compound & space group & case & method & result \\
\hline
NiTeS & P3m1 & 2D sheet, 4 layers & r²SCAN+D3(BJ) & electronic density of states near the Fermi level (within about 0.2 eV) 0.435 states/eV per atom \\
ScNi$_{4}$Ga & F$\bar{4}$3m & Au-on-Ni substitution, 1 in 16 & r2SCAN & substitution energy E$_{sub}$ 0.4 eV \\